compound	space group	system	theory	remark	result
tetragonal Mo2RuCo	P4/mmm, No. 123	-	BLYP	-	average DOS within approximately ±0.2 eV of the Fermi level 0.891 states/eV per atom; mean carrier speed at the Fermi energy 5.065 10⁵ m/s
HfVS3Te	P3m1	-	TM	-	average DOS within approximately ±0.2 eV of the Fermi level 0.487 states/eV per atom; spin polarization P close to the Fermi level 73.56 %; maximum local spin moment 1.299 μB
NbNi	P4/mmm	-	AM05	-	average DOS within approximately ±0.2 eV of the Fermi level 0.918 states/eV per atom; mean carrier speed at the Fermi energy 4.391 10⁵ m/s
rhombohedral FePtF6	R-3, No. 148	-	DFT-PBEsol	-	average DOS within approximately ±0.2 eV of the Fermi level 0.301 states/eV per atom; spin polarization P close to the Fermi level -99.98 %; maximum local spin moment 3.736 μB
1T-NbS2	P-3m1, No. 164	external pressure of 1.5 GPa	rVV10	-	average DOS within approximately ±0.2 eV of the Fermi level 0.629 states/eV per atom; mean carrier speed at the Fermi energy 4.272 10⁵ m/s
CrB-type ScSi	-	under biaxial strain of +3% in the (100) plane, other dimensions fixed	vdW-DF3-opt1	-	average DOS within approximately ±0.2 eV of the Fermi level 0.598 states/eV per atom; mean carrier speed at the Fermi energy 3.863 10⁵ m/s
orthorhombic Sn3S	Pmm2, No. 25	-	WC	doubtful	average DOS within approximately ±0.2 eV of the Fermi level 0.400 states/eV per atom; mean carrier speed at the Fermi energy 7.185 10⁵ m/s
tetragonal CaAu4In2	I4/mmm, No. 139	biaxial ε_∥ = -1%, (100) plane	DFT-PBEsol	-	average DOS within approximately ±0.2 eV of the Fermi level 0.298 states/eV per atom; strain energy 1.708 meV atom⁻¹; half-trace of the in-plane stress tensor (compression negative) -1.356 GPa
Cu2InBi	Pmm2	-	DFT (LDA)	-	average DOS within approximately ±0.2 eV of the Fermi level 0.358 states/eV per atom; mean carrier speed at the Fermi energy 9.480 10⁵ m/s
rhombohedral CuO2	R-3m, No. 166	-	r2SCAN+rVV10	-	average DOS within approximately ±0.2 eV of the Fermi level 0.888 states/eV per atom; mean carrier speed at the Fermi energy 2.275 10⁵ m/s
tetragonal Ag4InSnSb2	P-4m2, No. 115	-	DFT-r2SCAN	-	average DOS within approximately ±0.2 eV of the Fermi level 0.322 states/eV per atom
trigonal RhCu5	P-3m1, No. 164	-	WC	-	average DOS within approximately ±0.2 eV of the Fermi level 0.544 states/eV per atom
tetragonal CaCo2Ge2	I4/mmm, No. 139	-	r2SCAN+rVV10	-	average DOS within approximately ±0.2 eV of the Fermi level 0.364 states/eV per atom
trigonal Cr2PdSe6	P-31m, No. 162	external pressure of 2 GPa	DFT-HSE06	-	average DOS within approximately ±0.2 eV of the Fermi level 0.255 states/eV per atom; spin polarization P close to the Fermi level 23.87 %; maximum local spin moment 2.950 μB
tetragonal LaY3Ag2	P4/mmm, No. 123	under uniaxial strain of +2.4% in the [110] direction	PBEsol+SOC	-	average DOS within approximately ±0.2 eV of the Fermi level 1.142 states/eV per atom; strain energy 3.051 meV atom⁻¹; uniaxial stress (+ tensile, − compressive) 1.496 GPa
tetragonal Sn4Se5	I4/m, No. 87	[100], [001] shear strain component = +4.5%	DFT-PBEsol	-	average DOS within approximately ±0.2 eV of the Fermi level 0.496 states/eV per atom; strain energy 1.715 meV atom⁻¹; τ 0.466 GPa
cubic Nb3Ir	Pm-3n, No. 223	under uniaxial strain of -0.5% in the [111] direction	DFT-PBEsol	-	average DOS within approximately ±0.2 eV of the Fermi level 0.676 states/eV per atom; strain energy 0.328 meV atom⁻¹; uniaxial stress (+ tensile, − compressive) -1.148 GPa
orthorhombic Mg2AlSi2	Immm, No. 71	under uniaxial strain of +1.6% in the [010] direction	v2-sregTM	-	average DOS within approximately ±0.2 eV of the Fermi level 0.352 states/eV per atom
trigonal WMo5N3	P3m1, No. 156	under biaxial strain of +3% in the (0001) plane, other dimensions fixed	OFR2	-	average DOS within approximately ±0.2 eV of the Fermi level 0.612 states/eV per atom
Mn2Hf3Si4	C2/m	-	OFR2	-	average DOS within approximately ±0.2 eV of the Fermi level 0.516 states/eV per atom
ScCuAl4Ge2	R-3m	-	DFT-PBEsol	-	average DOS within approximately ±0.2 eV of the Fermi level 0.199 states/eV per atom
AgTlO2	R-3m	-	BLYP	-	average DOS within approximately ±0.2 eV of the Fermi level 0.337 states/eV per atom; mean carrier speed at the Fermi energy 1.981 10⁵ m/s; G_Hill 17.09 GPa; VRH-averaged elastic modulus E 47.54 GPa; stiffness matrix element C11 91.13 GPa; stiffness matrix element C12 48.63 GPa
L21 ZrCo2Ga	-	biaxial ε_∥ = +1%, (001) plane	DFT-PBEsol	-	average DOS within approximately ±0.2 eV of the Fermi level 0.488 states/eV per atom; mean carrier speed at the Fermi energy 2.923 10⁵ m/s; spin polarization P close to the Fermi level 61.00 %; maximum local spin moment 0.563 μB; magnetocrystalline anisotropy energy (MAE, easy axis positive) 0.000 meV atom⁻¹; MAE density (easy axis if positive) 0.003 MJ/m³
tetragonal CaMg2Au2	I4/mmm, No. 139	in the unit cell of BaMg2Au2	DFT-r2SCAN	-	average DOS within approximately ±0.2 eV of the Fermi level 0.414 states/eV per atom